Simulation summary

Task: estimate the DFT (LDA) result for CdHgZr2P3Cl3 in Cm (remark: doubtful: it includes the strain energy of another functional's geometry).
Answer: E_mix (ref. Cd2Zr2P3Cl3 and Hg2Zr2P3Cl3, both C2/m) 1.394 meV atom⁻¹